DFT results

OsSrK$_{2}$O$_{6}$ [#225] | DFT (r2SCAN) (remark: without LO-TO splitting) | top zone-centre optical mode: 856 cm⁻¹
AlAsSiSe [P3m1] | HSE06+D3 | cell volume per atom: 24.2 A^3/atom
AlAgHg$_{2}$Te$_{4}$ [#121] | r²SCAN+rVV10 | cell volume per atom: 32.5 A^3/atom
KNaLi2Be4SbP3 [Cm] | PET-OMAD-S (machine-learned potential) | G$_{H}$: 26.08 GPa | Young's modulus (Voigt–Reuss–Hill average): 66.00 GPa | maximum zone-centre phonon frequency ω$_{max}$ of the modelled cell: 656.1 cm⁻¹ | ν$_{VRH}$: 0.265 | longitudinal wave velocity of the polycrystalline aggregate: 5.601 km s⁻¹ | polycrystalline transverse sound velocity: 3.167 km s⁻¹
GaBrI2 [Cm], on the lattice of AlBrI2 | r²SCAN+D3(BJ) (remark: without LO-TO splitting) | top zone-centre optical mode: 299 cm⁻¹
AuAl3P4 [P3m1] | GFN1-xTB (tight binding) | lowest zone-center optical phonon frequency (negative if imaginary): 45.13 cm⁻¹
SnAgNaMgS$_{4}$ [#82] | DFT (PBEsol) | cell volume per atom: 24.4 A^3/atom
Ga$_{3}$CdBa [#22] | PET-OMAD-S (machine-learned potential) | cell volume per atom: 23.1 A^3/atom